Calculated properties

SCAN run on Zr3Zn (Pmmn, no. 59) finished: density of states within about 0.2 eV of the Fermi energy = 0.937 states/eV per atom
PET-OMat-S (machine-learned potential) run on Na2Mg2SbAs (P4/nmm), 2 + 2 superlattice finished: arithmetic mean of the Voigt and Reuss shear moduli = 17.12 GPa, Young's modulus (Voigt–Reuss–Hill average) = 42.85 GPa, elastic stiffness c11 = 63.66 GPa, elastic stiffness c12 = 7.52 GPa, elastic stiffness c13 = 14.85 GPa, elastic stiffness c33 = 56.79 GPa
SevenNet-l3i5 (machine-learned potential) run on AuPtBa2 (Amm2, no. 38), P = 3 GPa (remark: without LO-TO splitting) finished: maximum zone-center phonon frequency (no LO-TO splitting) = 100 cm^-1
GGA-PBEsol run on VWMoSi6 (Fmm2) finished: B_0 = 212 GPa
GGA-PBEsol run on Al4Zn3La2Ag (P-4m2, no. 115) finished: density of states within about 0.2 eV of the Fermi energy = 0.360 states/eV per atom, arithmetic mean of the Voigt and Reuss shear moduli = 45.30 GPa, Young's modulus (Voigt–Reuss–Hill average) = 114.6 GPa, elastic stiffness c11 = 134.1 GPa, elastic stiffness c12 = 40.42 GPa, elastic stiffness c13 = 66.86 GPa
rVV10 run on Ti3SnS8 (C2/m, no. 12) finished: minimum optical phonon frequency ω_min at the Γ point (imaginary modes negative) = -121.5 cm^-1
SevenNet-0 (machine-learned potential) run on TaLaN2O (Ima2, no. 46) (remark: doubtful; without LO-TO splitting) finished: maximum zone-center phonon frequency (no LO-TO splitting) = 782 cm^-1
r²SCAN run on HgSc2Se2Te2 (C2) finished: minimum first-shell distance around Te = 2.797 Å, maximum first-shell Te–neighbour separation r_max = 2.807 Å